AuCuPdSc (I-4m2), Ag_Pd, 1 of 8 replaced | r2SCAN meta-GGA | density of states within about 0.4 eV of the Fermi level: 0.377 states/eV per atom
AlB2-type titanium diboride, Li_Ti, 1 of 8 replaced | r2SCAN meta-GGA | density of states within about 0.4 eV of the Fermi level: 0.173 states/eV per atom
aluminum (I4/mmm), Ru_Al, 1.56% Ru substitution | r2SCAN meta-GGA | density of states within about 0.4 eV of the Fermi level: 0.347 states/eV per atom
GeZr₂ (P31m), V_Ge× (site 1 of 2), 27 atoms/cell | HISS | density of states within about 0.4 eV of the Fermi level: 0.495 states/eV per atom